DFT results

* amorphous In-Ga oxide (In:Ga = 2:1), O atom (neighbours Ga at 1.90 Å (which has 5 O), In at 2.13 Å (5 O), In at 2.23 Å (6 O), In at 2.52 Å (7 O)), defect-free, quenched sample 7, 1 eV broadening, energy scale calibrated to ZnO's measured peak: r²SCAN with half a core hole (remark: such values missed their lab check; a learned potential made the glass) O K-edge onset energy (σ = 0.25 Mb) 531.51 eV, center of mass of the O K-edge XAS spectrum between 528 and 548 eV 538.72 eV, position of the 1st of 3 absorption peaks at the O K edge 533.2 eV, energy of the 2nd of 3 maxima in the oxygen K-edge X-ray absorption spectrum 537.9 eV, oxygen K-edge NEXAFS peak position (3rd peak out of 3) 545.9 eV
* trigonal YOF, silver interstitial (Ag_{i}), μi = μi(pure element) for every species: HSE06 hybrid DFT (remark: a lower state may be missing; not checked against measurements) formation energy with the Fermi level at midgap 4.18 eV, preferred defect charge q with the electron chemical potential at mid-gap 1 e, ΔEf(q = +1) with the Fermi energy at the VBM 0.86 eV, ΔEf(q = -1) with the Fermi energy at the VBM 11.85 eV
* dissociation of adsorbed HCOOH into adsorbed COOH and H on CH2CHCH2-precovered Ir(211) (1.8 CH2CHCH2 per nm²), surface cell area 1.09 nm²: RPBE//rev-vdW-DF2 (remark: not checked against measurements) reaction energy for separately adsorbed reactants and products -1.00 eV
* Sn replacing Si at the coincidence-lattice interface between Si-terminated CoSi2(111) and β-Si3N4(0001), 1 solute per 0.49 nm², 4:1 surface unit cell match, twist angle 0°, Si3N4 strain -1.2% and -1.2%: r2SCAN meta-GGA (remark: not checked against measurements; an idealized interface, with no sites tried inside the Si3N4; depends on the coverage, as the cell is narrow) min E_seg vs. substitutional solute in bulk CoSi2 (E_seg < 0: segregation favored) -0.19 eV
* InP, interstitial phosphorus (P_{i}), net spin moment: 1 μB for charge 0, 0 μB for charge -1: r²SCAN + one-dimensional multiphonon theory with HSE06 coupling (remark: one charge would lose its carrier to a band; such values missed their lab check badly, and real capture can be far faster) electron capture cross section by direct multiphonon emission at 300 K for the defect in charge state 0 4.6e-18 cm²
* Cu (Fm-3m), pair of substitutional Ni and Cl atoms on the Cu sublattice, cell with 108 lattice sites, actual separation 3.72 Å, nominal site separation 3.57 Å, 4 mutual host neighbours: r2SCAN meta-GGA (remark: this method missed its lab check on indium's pairs in Cu and Ag) Eb (positive if bound) -0.014 eV
* β-Si3N4 (P63/m), Mg on Si's site next to Ti on Si's site, net spin 0 μB at charge 0 and 1 μB at charge -1, in a metastable form at charge -1: r2SCAN meta-GGA (remark: the spin is unsure; one vibration describes it poorly; the carrier changes its orbital on the way; from an extrapolated curve; such barriers missed their lab check, and real ones can be far lower) hole capture barrier from Marcus theory (initial charge state -1) 0.84 eV
* solid Mn(C5H4tBu)2, molecular crystal, space group P21/c, Z = 2 in the primitive cell: rev-vdW-DF2 (remark: this method missed its lab check on differences between like compounds; melting and decomposition are ignored; this method overstates metal-organics' vapor pressures, on average over tenfold; this functional's sublimation energies depend on the pseudopotentials) decadic logarithm of the saturation pressure p_sat in Pa at 25 °C -1.3, decadic logarithm of the saturation pressure p_sat in Pa at 50 °C 0.1, decadic logarithm of the saturation pressure p_sat in Pa at 100 °C 2.4, decadic logarithm of the saturation pressure p_sat in Pa at 150 °C 4.1, T_sub(P_vap = 1 Torr) 367 K